Simulation summary

We ran PBEsol ΔSCF on r²SCAN+rVV10 geometries on an O atom (in C3H9HfNO; bonded to H and Hf) of the adsorbed product of the step (O)2Hf(NEtMe)2* + H2O → (O)2Hf(NEtMe)(OH)* + HNEtMe (earlier: Hf(NEtMe)4 binds at O-H and loses NEtMe as HNEtMe, then the grafted group loses NEtMe as HNEtMe to another O-H) on amorphous SiO2 with 4.1 OH per nm² (coverage 0.69 per nm²) (remark: its lab check passed, but had no case like this; one small patch, and a learned potential made the glass; the surface is metastable, as it has a lower form; the product may have lower forms) and found that its O 1s BE (vs. E$_{vac}$ of the adsorbate-free surface, one-point calibration to experiment) is 537.38 eV and its O 1s chemical shift referenced to the substrate's own O 1s line is -0.78 eV.